Simulation summary

a Ga DB backed by three N atoms near the interface of SiO₂ with the polar faces of GaN (depth 0.7 Å in GaN from interface 1, SiO₂/GaN(0001), Ga face, E_F = E_VBM of GaN, chemical potential set by molecular H₂) was studied in DFT-r2SCAN (remark: one site in one model; not checked against measurements), where its E^f (q = +1), H-passivated site as reference equals -1.26 eV, its E^f (q = 0), H-passivated site as reference equals 1.05 eV and its E^f (q = -1), H-passivated site as reference equals 4.12 eV.

Within DFT-r2SCAN, a Si dangling bond (backed by three O) near the interface of SiO2 on Si(110) (model 2) (3.5 Å into the amorphous SiO2 from interface 1, Fermi level at the VBM of Si, against H2 molecules) (remark: one site in one model; not checked against measurements) is found to have an E^f (q = 0), H-passivated site as reference of 1.77 eV.

an O dangling bond (backed by two Hf) near the interface of amorphous HfO2 on monolayer WSe2 (1.5 Å into the amorphous HfO2 from interface 1, Fermi level at the VBM of monolayer WSe2, against H2 molecules) was studied in r2SCAN+rVV10 (remark: one site in one model; not checked against measurements), where its E^f (q = -1), H-passivated site as reference equals 1.33 eV.

Within HISS, an N dangling bond (backed by three Si) near the interface of Si3N4 on Si(111) (5.1 Å deep in amorphous Si₃N₄ measured from interface 1, Fermi level at the VBM of Si, H₂ molecules as reservoir) (remark: one site in one model; not checked against measurements) is found to have an E^f (q = -1), H-passivated site as reference of 1.41 eV.